Y3Au3Bi4 (space group I-43d), carriers: holes / a model fitted to full electron-phonon transport (PBEsol, on bands fitted to HSE06's, with spin-orbit coupling) / optimal orientation-averaged p-type S²σ from a model fitted to full e-ph matrix elements: 19 μW/(cm K²)
Sn$_2$K$_2$O$_3$ (space group I2$_1$3, No. 199), carriers: holes / a model fitted to full electron-phonon transport (PBEsol, on bands fitted to HSE06's) / optimal orientation-averaged p-type S²σ from a model fitted to full e-ph matrix elements: 3.6 μW/(cm K²)